DFT results

## an α-In2Se3-type monolayer of In2Se2Te (Se-In-Se-In-Te from the bottom), the polar form is the one with its fourfold metal below, in the reversed form with its fourfold metal above, on the polar form's lattice
r2SCAN+rVV10 results
remark: not checked against measurements
min. In-Se bond length (In CN 6): 2.71 Å
longest In–Se bond distance at the 6-coordinate In site: 2.91 Å
In–Se distance, CN(In) = 4: 2.51 Å
In–Te distance, CN(In) = 4: 2.80 Å